Calculated properties

bare Ru(0001), reaction HfCp(NMe2)3 → C11H22HfN3* + H* (by C-H scission; HfCp(NMe2)3 = (cyclopentadienyl)tris(dimethylamido)hafnium) at a full inhibitor layer of 1-octanethiol (bound by OctSH → C8H17S* + ½ H2; 5.7 per nm²), 1.57 nm² cell, gas at 10 Pa; transition-state theory on r²SCAN+rVV10 (remark: not checked against measurements; from a constrained structure, not a true saddle; the final products' energy is unknown; the inhibitors move aside, over an unknown barrier; with estimated vibrations); log10(r_net / s⁻¹) per site at 150 °C, competing reactions neglected -88.0; log10(r_net / s⁻¹) per site at 250 °C, competing reactions neglected -72.5; log10(r_net / s⁻¹) per site at 350 °C, competing reactions neglected -62.0
clean W(110) surface, reaction Hf(MeCp)2Me2 → C14H19Hf* + H* (by C-H scission; Hf(MeCp)2Me2 = dimethylbis(methylcyclopentadienyl)hafnium) at a full inhibitor layer of acetic acid (bound by AcOH → C2H3O2* + ½ H2; 7.4 per nm²), A = 1.48 nm², P = 10 Pa; transition-state theory on rev-vdW-DF2//r²SCAN+rVV10 (remark: not checked against measurements; from a constrained structure, not a true saddle; the inhibitors move aside, over an unknown barrier; with estimated vibrations); log10 of the fraction of impinging molecules that react at 250 °C -49.2
clean distorted cubic-phase TaN(100), reaction C4H12NSi* + NH3 → C4H14N2Si + H* at a full inhibitor layer of bis(dimethylamino)dimethylsilane (bound by SiMe2(NMe2)2 → SiC4H12N* + C2H6N*; 1.3 per nm²), lateral cell area: 1.54 nm²; rev-vdW-DF2//r²SCAN+rVV10 (remark: r2SCAN+rVV10 missed its lab check on layers' densities and losses; from a constrained structure, not a true saddle; its electronic state is in doubt; the ideal slab's distortion is peculiar to this cell); transition-state energy referenced to the reactants at infinite separation 1.70 eV
clean Cu(111) surface, reaction C2H2N3* + H2O → triazole + OH* at a full inhibitor layer of 1,2,4-triazole (bound by triazole → C2H2N3* + ½ H2; 5.4 per nm²), lateral cell area: 1.48 nm²; r²SCAN+rVV10 (remark: this method missed its lab check on layers' densities and losses); reaction energy from the separated reactants to the separated products 0.63 eV
Mo(110), with half a layer of O in threefold hollows (2×1), reaction Ru(tmm)(CO)3 → RuC6H6O2* + CO* (Ru(tmm)(CO)3 = tricarbonyl(trimethylenemethane)ruthenium), 1.12 nm² cell, gas at 10 Pa; transition-state theory on r²SCAN+rVV10 (remark: this method missed its lab check on sticking probabilities; a lower, reacted state exists; with estimated vibrations); base-10 logarithm of the Arrhenius A factor for reaction from the adsorbed precursor state in s⁻¹ at 250 °C 13.9; log10 of the first-order rate constant for reaction of the adsorbed species, in s⁻¹, at 250 °C 8.2
Si(100)-(2×1), with one H on each dimer atom, reaction MoO2(acac)2 → MoO2(acac)* + acac* (opening one of the surface's Si-Si bonds; MoO2(acac)2 = bis(acetylacetonato)dioxomolybdenum), 2.36 nm² cell; r²SCAN+rVV10 (remark: not checked against measurements); reaction energy before product desorption, relative to the separated reactants -0.32 eV
clean Co(0001) surface, reaction Ru(EtCp)2 → Ru(EtCp)* + EtCp* (Ru(EtCp)2 = bis(ethylcyclopentadienyl)ruthenium) at a full inhibitor layer of butylphosphonic acid (bound by BuPO3H2 → PC4H10O3* + ½ H2; 5.4 per nm²), lateral cell area: 1.47 nm²; rev-vdW-DF2//r²SCAN+rVV10 (remark: not checked against measurements; a surface atom is drawn up, over an unknown barrier; the top may be a constrained point on the way into the layer); transition-state energy referenced to the reactants at infinite separation 4.68 eV; shift of the transition-state energy by the inhibitor, inhibited less uninhibited surface, each at its best site 5.06 eV
Si0.5Ge0.5(100)-2×1 surface with one chlorine atom bonded to each end of every dimer, reaction Cl* + Si3H8 → H* + SiH(SiH3)2Cl, lateral cell area: 1.22 nm²; r²SCAN+rVV10 (remark: not checked against measurements; one random arrangement of the alloy); reaction energy before product desorption, relative to the separated reactants -0.57 eV; reaction energy from the separated reactants to the separated products -0.20 eV; by-product desorption energy 0.37 eV
OH-terminated wz-CoO(0001), 5.7 bridge-bonded OH per nm², a model for cobalt's native oxide, reaction O-[C3H9Si]* + Hf(NMe2)4 → O-Hf(NMe2)3* + [C3H9Si]NMe2 (Hf(NMe2)4 = tetrakis(dimethylamido)hafnium) at a full inhibitor layer of (dimethylamino)trimethylsilane (bound by SiMe3(NMe2) + H* → SiC3H9* + C2H7N; 2.8 per nm²), less one molecule per cell,, A = 1.40 nm², P = 10 Pa; transition-state theory on optB88-vdW//r²SCAN+rVV10 (remark: not checked against measurements; this method nearly closes the oxide's gap; with estimated vibrations); log10 of the first-order rate constant for reaction of the adsorbed species, in s⁻¹, at 250 °C 5.2
amorphous HfO2 with 6.7 OH per 100 Å² of surface, reaction [C4H9S]* + ZrCp(NMe2)3 → NMe2* + [C4H9S]Zr(C5H5)(NMe2)2 (ZrCp(NMe2)3 = (cyclopentadienyl)tris(dimethylamido)zirconium) at a full inhibitor layer of butanethiol (bound by BuSH + OH* → C4H9S* + H2O; 3.3 per nm²), A = 1.19 nm², P = 10 Pa; transition-state theory on optB88-vdW//r²SCAN+rVV10 (remark: not checked against measurements; one patch of a glass that a learned potential made; with estimated vibrations); log10 of the first-order rate constant for desorption of the gaseous product in s⁻¹ at 250 °C 12.3
amorphous WO3 with 4.1 OH per nm² (a model of tungsten's native oxide), H2 adsorbed on a full inhibitor layer of ethanol (bound by EtOH + OH* → C2H5O* + H2O; 3.4 per nm²), 1.46 nm² cell; HSE06-D3(BJ)//r²SCAN+rVV10 (remark: r2SCAN+rVV10 missed its lab check on layers' densities and losses; one patch of a glass that a learned potential made); E_ads of the molecule (negative = bound) -0.12 eV
clean (100)-oriented TiN surface, reaction [C4H9S]* + CCTBA → [C4H9S]Co2(CO)5(C6H10)* + CO (CCTBA = dicobalt hexacarbonyl tert-butylacetylene) at a full inhibitor layer of butanethiol (bound by BuSH → C4H9S* + ½ H2; 5.6 per nm²), A = 1.78 nm², P = 10 Pa; transition-state theory on rev-vdW-DF2//r²SCAN+rVV10 (remark: not checked against measurements; from a constrained structure, not a true saddle; its electronic state is in doubt; the reference layer relaxed to a lower form; with estimated vibrations); kB T² d ln k/dT for the reaction from the adsorbed state at 250 °C 6.59 eV; log10 of the first-order rate constant for reaction of the adsorbed species, in s⁻¹, at 250 °C -50.6
amorphous Al2O3 with 7.2 OH per 100 Å² of surface, MoCl5 adsorbed on a full inhibitor layer of 1,2-ethanedithiol (bound by ethanedithiol + OH* → C2H5S2* + H2O; 2.7 per nm²), lateral cell area: 1.11 nm²; transition-state theory on rev-vdW-DF2//r²SCAN+rVV10 (remark: not checked against measurements; one patch of a glass that a learned potential made; the reference layer relaxed to a lower form; the slab has a lower form; with estimated vibrations); Arrhenius activation energy of molecular desorption at 400 °C 1.14 eV; log10 k_des (k_des in s⁻¹) for desorption of the intact molecule at 250 °C 7.2; log10 k_des (k_des in s⁻¹) for desorption of the intact molecule at 400 °C 9.7; log10 k_des (k_des in s⁻¹) for desorption of the intact molecule at 550 °C 11.2
amorphous MoO3 surface bearing 4.1 OH groups per square nanometer, a model of the native oxide on Mo metal, reaction O-[C4H12NSi]* + HfCl4 → O-HfCl3* + [C4H12NSi]Cl at a full inhibitor layer of bis(dimethylamino)dimethylsilane (bound by SiMe2(NMe2)2 + H* → SiC4H12N* + C2H7N; 2.0 per nm²), less one molecule per cell,, A = 1.46 nm², P = 10 Pa; transition-state theory on HSE06-D3(BJ)//r²SCAN+rVV10 (remark: not checked against measurements; a surface atom is drawn up, over an unknown barrier; from a constrained structure, not a true saddle; one patch of a glass that a learned potential made; the reference layer relaxed to a lower form; with estimated vibrations); log10(r_net / s⁻¹) per site at 150 °C, competing reactions neglected -9.1; log10(r_net / s⁻¹) per site at 250 °C, competing reactions neglected -7.0; log10(r_net / s⁻¹) per site at 350 °C, competing reactions neglected -6.0
amorphous Si3N4 with surface densities of 4.3 NH2 and 4.3 NH per nm², reaction N-[C6H12BO2]* + HfCl4 → N-HfCl3* + [C6H12BO2]Cl at a full inhibitor layer of pinacolborane (bound by HBpin + H* → BC6H12O2* + H2; 1.7 per nm²), less one molecule per cell,, A = 1.16 nm², P = 10 Pa; transition-state theory on optB88-vdW//r²SCAN+rVV10 (remark: not checked against measurements; its edge-sharing tetrahedra may be unusually reactive; one patch of a glass that a learned potential made; the slab has a lower form; with estimated vibrations); log10(r_net / s⁻¹) per site at 150 °C, competing reactions neglected -15.2; log10(r_net / s⁻¹) per site at 250 °C, competing reactions neglected -9.8; log10(r_net / s⁻¹) per site at 350 °C, competing reactions neglected -6.1
disordered RuO2 layer on Ru(0001), with 3.8 OH per nm² (a model of ruthenium's native oxide), reaction Ru(tmm)(CO)3 → Ru(tmm)(CO)2* + CO (Ru(tmm)(CO)3 = tricarbonyl(trimethylenemethane)ruthenium) at a full inhibitor layer of butylphosphonic acid (bound by BuPO3H2 + OH* → PC4H10O3* + H2O; 3.8 per nm²), less one molecule per cell,, lateral cell area: 1.57 nm²; r²SCAN+rVV10 (remark: not checked against measurements; from a constrained structure, not a true saddle; its electronic state is in doubt; one patch of a glass that a learned potential made; the reference layer relaxed to a lower form); transition-state energy referenced to the reactants at infinite separation 2.95 eV; shift of the transition-state energy by the inhibitor, inhibited less uninhibited surface, each at its best site 2.63 eV
Ge(100)-(2×1), with one H on each dimer atom, reaction Ge-H* + SiHCl3 → Ge-Cl* + SiH2Cl2, 1.28 nm² cell, gas at 10 Pa; transition-state theory on rev-vdW-DF2//r²SCAN+rVV10 (remark: this method missed its lab check on sticking probabilities); kB T² d ln k/dT for the reaction from the adsorbed state at 250 °C 1.20 eV; log10 of the first-order rate constant for reaction of the adsorbed species, in s⁻¹, at 250 °C 0.9; log10 of the back-reaction rate constant in s⁻¹ at 250 °C 1.6; log10 of the fraction of impinging molecules that react at 250 °C -13.6
amorphous SiO2 with 4.1 OH per 100 Å² of surface, reaction O-H* + Ru(tmm)(CO)3 → O-Ru(CO)3(tmm·H)* (Ru(tmm)(CO)3 = tricarbonyl(trimethylenemethane)ruthenium) at a full inhibitor layer of phenol (bound by phenol + OH* → C6H5O* + H2O; 4.1 per nm²), less one molecule per cell,, A = 1.45 nm², P = 10 Pa; transition-state theory on HSE06-D3(BJ)//r²SCAN+rVV10 (remark: not checked against measurements; from a constrained structure, not a true saddle; one patch of a glass that a learned potential made; the slab has a lower form; with estimated vibrations); log10 of the first-order rate constant for reaction of the adsorbed species, in s⁻¹, at 250 °C -7.5